1. B segregant at the Ta-terminated Cu(111)/WC-type TaN(0001) coincidence interface, solute on an Cu site 1.1 Å from the interface, one per 0.66 nm², 4:3 cell match, 30° rotation, TaN strain -0.6% and -0.6%: DFT (r2SCAN) (remark: not checked against measurements; an idealized interface, with no sites tried inside the TaN) solute trapping energy relative to an interstitial site in bulk Cu, negative if trapped -1.26 eV